Q: What does r2SCAN+rVV10 give for BaEuI2F2 in #99?
A: The absolute difference between majority- and minority-spin VBM energies is 3.01 eV and the energy of the other spin channel's band edge above the conduction band minimum is 0.08 eV.

Q: What does r2SCAN+rVV10 shifted to the HSE06 gap give for SiH2Br2 in #43?
A: The long-wavelength refractive index is 1.73, the high-frequency dielectric constant ε∞ is 2.98, the 589 nm refractive index is 1.75, the birefringence Δn at long wavelengths is 0.203, the Δn at 589 nm is 0.220 and the Abbe number (νd) is 37.